{"formula": "cubic GaAl3P4", "sg": "No. 215", "case": "K-on-Ga substitution, ordered phase of the alloy", "xc": "r2SCAN", "distance from the K atom to its nearest neighbour, P (charge -2) [Å]": 2.80, "displacement of the K atom from the lattice site (charge -2) [Å]": 0.39}